Simulation summary

* LuOF (R-3m): PBE0-1/3 highest Γ-point phonon frequency of the simulation cell 593.6 1/cm
* CuZnHgBS4 (I-4): DFT-HSE06 highest Γ-point phonon frequency of the simulation cell 658.5 1/cm
* ZrSnSSe3 (Cm): r2SCAN+D3(BJ) highest Γ-point phonon frequency of the simulation cell 310.5 1/cm
* orthorhombic Sn₂Pb₂SeS₂Te (No. 47): DFT-PBEsol highest Γ-point phonon frequency of the simulation cell 212.2 1/cm
* chalcopyrite-ordered Ga₂AsSb: DFT-PBEsol highest Γ-point phonon frequency of the simulation cell 252.2 1/cm
* orthorhombic Te₃SeO₈ (No. 40): r2SCAN+D3(BJ) highest Γ-point phonon frequency of the simulation cell 858.6 1/cm
* LiTa2NbO8 (C2): MACE-MPA-0 (machine-learned potential) highest Γ-point phonon frequency of the simulation cell 873.5 1/cm, mixing enthalpy with respect to C2/c LiTa₃O₈ and C2/c LiNb₃O₈ -0.169 meV atom⁻¹
* rock-salt AlP (Fm-3m): DFT-r2SCAN highest Γ-point phonon frequency of the simulation cell 308.2 1/cm
* monoclinic Pt₂K₄Se₃S (No. 5): DFT-r2SCAN highest Γ-point phonon frequency of the simulation cell 301.2 1/cm, mixing enthalpy with respect to Immm K₂PtSe₂ and Immm K₂PtS₂ 4.508 meV atom⁻¹
* orthorhombic AgRb₃Cs₂O₂Te (No. 25): DFT-r2SCAN highest Γ-point phonon frequency of the simulation cell 523.3 1/cm, mixing enthalpy with respect to P4/mmm Cs₅AgO₂Te and P4/mmm Rb₅AgO₂Te 4.859 meV atom⁻¹
* tetragonal Ba₂IBr₃ (No. 115): rVV10 highest Γ-point phonon frequency of the simulation cell 112.3 1/cm, mixing enthalpy with respect to Fm-3m BaI₂ and Fm-3m BaBr₂ 18.57 meV atom⁻¹
* monoclinic IBrCl₂ (No. 8): r2SCAN+D3(BJ) (remark: doubtful: this method may have relaxed the cell to another structure than the given one) highest Γ-point phonon frequency of the simulation cell 301.4 1/cm
* triclinic AlGa₂InSb₃As (No. 1): DFT-HSE06 highest Γ-point phonon frequency of the simulation cell 324.6 1/cm, mixing enthalpy with respect to Cm In₃AlSb₃As and Cm Ga₃AlSb₃As 5.983 meV atom⁻¹
* orthorhombic Al₄S₄TeSe (No. 44): DFT-PBEsol highest Γ-point phonon frequency of the simulation cell 487.9 1/cm, mixing enthalpy with respect to I41md Al₂S₂Se and I41md Al₂S₂Te 1.501 meV atom⁻¹
* monoclinic SnClI (No. 12): DFT (LDA) highest Γ-point phonon frequency of the simulation cell 202.9 1/cm
* orthorhombic Sn₄SSe₂Te (No. 25): PET-OMat-S (machine-learned potential) highest Γ-point phonon frequency of the simulation cell 188.9 1/cm
* Au2H2SeS (Cm): rVV10 highest Γ-point phonon frequency of the simulation cell 2412 1/cm
* La2Se3 (Pnma): DFT-HSE06 highest Γ-point phonon frequency of the simulation cell 204.9 1/cm
* monoclinic WV₂ (No. 12): MACE-MPA-0 (machine-learned potential) highest Γ-point phonon frequency of the simulation cell 280.2 1/cm
* Cs2RbKI4 (Cmmm): r2SCAN+D4 highest Γ-point phonon frequency of the simulation cell 90.10 1/cm, mixing enthalpy with respect to Cmmm Rb₃KI₄ and Cmmm Cs₃KI₄ 12.29 meV atom⁻¹
* KAgAlGaS4 (I-4): SevenNet-0 (machine-learned potential) highest Γ-point phonon frequency of the simulation cell 403.8 1/cm, mixing enthalpy with respect to I-42m KAgGa₂S₄ and I-42m KAgAl₂S₄ 1.284 meV atom⁻¹
* monoclinic Zn₂TiGe (No. 12): PET-MAD-S 1.6 (machine-learned potential) highest Γ-point phonon frequency of the simulation cell 278.4 1/cm
* In2Sb2SeSTe4 (Cm): rVV10 highest Γ-point phonon frequency of the simulation cell 188.9 1/cm, mixing enthalpy with respect to C2/m InSbSeTe₂ and C2/m InSbSTe₂ 3.271 meV atom⁻¹
* monoclinic GaHg₂AgSeS₃ (No. 8): DFT-r2SCAN highest Γ-point phonon frequency of the simulation cell 328.9 1/cm, mixing enthalpy with respect to I-42m AgHg₂GaSe₄ and I-42m AgHg₂GaS₄ 2.501 meV atom⁻¹